Simulation summary

We ran PBEsol on HSE06 geometries on Cu on Zn's site next to a vacancy of O in wurtzite ZnO in P63mc (charge +2, spin 1/2, about Cs symmetry, nucleus: Zn with 4 O at 1.95 to 2.01 Å, 3.15 Å from the atom with the most spin, mean of 2 alike) and found that its CQ(⁶⁷Zn) is 9.51 MHz and its spin density integrated over the atom's Voronoi cell is 0.011 electrons. When a complex of a substitutional Sn impurity at the In site and a missing Ga atom in IGZO in P2/m, no. 10 (Ga and Zn ordered in rows, charge -1, spin 1/2, on the In site with 6 O at a mean 2.19 Å, about C1 symmetry, nucleus: Zn with 4 O at 1.94 to 2.00 Å, 1.97 Å from the atom with the most spin) is calculated with DD-PBE0 on HSE06 geometries (remark: the sign means little, as η is near 1), the CQ(⁶⁷Zn) is 10.9 MHz.